Calculated properties

We ran r2SCAN on MgTe in R3m and found that its isotropic shear modulus μ (Hill approximation) is 13.56 GPa, its VRH Young's modulus is 36.34 GPa, its single-crystal elastic constant C11 is 57.66 GPa, its single-crystal elastic constant C12 is 30.60 GPa and its single-crystal elastic constant C13 is 25.27 GPa.
When Cs2RbWO3F3 in R3 is calculated with r2SCAN, the isotropic shear modulus μ (Hill approximation) is 16.67 GPa, the VRH Young's modulus is 43.41 GPa, the single-crystal elastic constant C11 is 58.19 GPa, the single-crystal elastic constant C12 is 23.44 GPa, the single-crystal elastic constant C13 is 28.26 GPa and the single-crystal elastic constant C33 is 52.41 GPa.